Formula	Symmetry	Theory	Result
rutile MoO2	P42/mnm	r2SCAN+U	average Bader volume per Mo atom 10.7 Å3; average Bader volume per O atom 12.0 Å3
NaCo(CO3)2	R-3	r2SCAN+U	average Bader volume per Na atom 8.0 Å3; average Bader volume per Co atom 7.3 Å3; average Bader volume per C atom 3.0 Å3; average Bader volume per O atom 12.6 Å3
LiSmSn2	Cmcm	r2SCAN	average Bader volume per Li atom 3.2 Å3; average Bader volume per Sm atom 22.6 Å3; average Bader volume per Sn atom 34.6 Å3
Co2CuFeN	P4/mmm	r2SCAN	average Bader volume per Fe atom 10.2 Å3; average Bader volume per Co atom 10.6 Å3; average Bader volume per Cu atom 13.0 Å3; average Bader volume per N atom 7.9 Å3
BeCrCsSe3	Cmcm	r2SCAN+rVV10	average Bader volume per Cs atom 35.3 Å3; average Bader volume per Be atom 2.3 Å3; average Bader volume per Cr atom 10.8 Å3; average Bader volume per Se atom 32.6 Å3
Ba3Ge2Zn2	C2/m	r2SCAN	average Bader volume per Ba atom 30.6 Å3; average Bader volume per Zn atom 27.0 Å3; average Bader volume per Ge atom 36.4 Å3
CoPt3	P-6m2	r2SCAN	average Bader volume per Co atom 10.3 Å3; average Bader volume per Pt atom 15.9 Å3
CuGa4Pt3Y2	P-4m2	r2SCAN	average Bader volume per Y atom 15.6 Å3; average Bader volume per Pt atom 25.4 Å3; average Bader volume per Cu atom 15.1 Å3; average Bader volume per Ga atom 14.6 Å3
AgAl2Ga9	C2/m	r2SCAN	average Bader volume per Ag atom 21.0 Å3; average Bader volume per Ga atom 18.5 Å3; average Bader volume per Al atom 14.1 Å3
Cl3NaZn	C2/c	r2SCAN+rVV10	average Bader volume per Na atom 9.1 Å3; average Bader volume per Zn atom 12.6 Å3; average Bader volume per Cl atom 34.0 Å3
SrY4S5	C2/m	r2SCAN	average Bader volume per Sr atom 17.4 Å3; average Bader volume per Y atom 15.6 Å3; average Bader volume per S atom 28.3 Å3
Cs2KCrF6	Fm-3m	r2SCAN+U	average Bader volume per Cs atom 33.3 Å3; average Bader volume per K atom 17.9 Å3; average Bader volume per Cr atom 7.5 Å3; average Bader volume per F atom 15.0 Å3
BaF6K4	R-3c	r2SCAN	average Bader volume per K atom 21.0 Å3; average Bader volume per Ba atom 22.9 Å3; average Bader volume per F atom 19.2 Å3
As2C2NbV3	P3m1	r2SCAN	average Bader volume per Nb atom 12.2 Å3; average Bader volume per V atom 8.8 Å3; average Bader volume per C atom 11.5 Å3; average Bader volume per As atom 19.0 Å3
AgMnPd2	I4/mmm	r2SCAN	average Bader volume per Mn atom 11.5 Å3; average Bader volume per Pd atom 17.4 Å3; average Bader volume per Ag atom 15.9 Å3
Co2GeZr5	I4/mcm	r2SCAN	average Bader volume per Zr atom 16.7 Å3; average Bader volume per Co atom 19.8 Å3; average Bader volume per Ge atom 26.5 Å3
Ca2SrZn	Pnma	r2SCAN	average Bader volume per Sr atom 28.7 Å3; average Bader volume per Ca atom 27.7 Å3; average Bader volume per Zn atom 65.0 Å3
Ba3Ge4Ir4	I-43m	r2SCAN	average Bader volume per Ba atom 24.7 Å3; average Bader volume per Ir atom 22.9 Å3; average Bader volume per Ge atom 19.4 Å3
CaLa2Pd	Pnma	r2SCAN	average Bader volume per Ca atom 18.2 Å3; average Bader volume per La atom 37.3 Å3; average Bader volume per Pd atom 37.5 Å3
Ir2RhY3	P4/mmm	r2SCAN	average Bader volume per Y atom 13.9 Å3; average Bader volume per Rh atom 24.8 Å3; average Bader volume per Ir atom 26.6 Å3
CH3KO4S	P2_1/c	r2SCAN+rVV10	average Bader volume per K atom 18.9 Å3; average Bader volume per H atom 6.0 Å3; average Bader volume per C atom 9.2 Å3; average Bader volume per O atom 15.7 Å3; average Bader volume per S atom 3.6 Å3
Ga5RhSc	P4/mmm	r2SCAN	average Bader volume per Sc atom 11.2 Å3; average Bader volume per Rh atom 19.3 Å3; average Bader volume per Ga atom 17.4 Å3
AlSnTa6	Pm-3	r2SCAN	average Bader volume per Ta atom 18.2 Å3; average Bader volume per Al atom 13.4 Å3; average Bader volume per Sn atom 21.2 Å3
C14 Laves phase Mn2Pr	-	r2SCAN	average Bader volume per Pr atom 23.3 Å3; average Bader volume per Mn atom 21.0 Å3